Computed values

formula & symmetry & functional & surface formation energy [J m-2] \\
\hline
(01-12) Ca2RuZn3 surface & R-3m & r²SCAN & 1.01 \\